## hexagonal HfB2(10-11) surface, slab thickness = 19.2 Å
DFT-r2SCAN results
density of states N(E) averaged over approximately E_F ± 0.2 eV: 0.148 states/eV per atom